Formula  Space group  Functional  Plasma frequency [eV]  Rms Fermi velocity [×10⁵ m/s]  Resistivity times mean free path [×10⁻¹⁶ Ω m²]  Lowest plasma frequency [eV]  Highest plasma frequency [eV]  Resistivity times mean free path along best axis [×10⁻¹⁶ Ω m²]
hexagonal Hf3Ti3NiSb2  P-62m  r2SCAN  1.91  1.98  29.9  1.49  2.55  16.2